Computed values

Calculations on the (110) face of alpha-ThSi2-type strontium disilicide (slab thickness = 6.2 Å) with GGA-PBEsol yield a mean distance to the nearest neighbour of 2.594 Å, a distance between the film's outermost nuclei of 4.735 Å and a shortest distance between two atoms of 2.303 Å.
Calculations on Na5Rb6CsO12 (Pmm2) with GGA-PBEsol yield a hole mass (harmonic mean over directions) of 3.677 m_e.
Calculations on the (11-20) surface of Be2BiI (P3m1) (10.3 Å film) with HSE06+D3(BJ) (remark: doubtful: the cells may differ in a second way, such as a distortion that only some of them made, so their differences needn't come from the stated change) yield an ionization potential of 4.95 eV.
With PBEsol+SOC, we obtain for PdPtSi2 (Pmc2_1) a density of states within about 0.4 eV of the Fermi level of 0.260 states/eV per atom.